Task: estimate the PBEsol on HSE06 geometries result for Cu replacing Si (CuSi) in 3C-silicon carbide [F-43m] (3C, q = +1, S = 1, ~C_3v).
Answer: net spin on all the C atoms 1.43 electrons, net spin on all the Cu atoms 0.40 electrons and net spin on all the Si atoms 0.17 electrons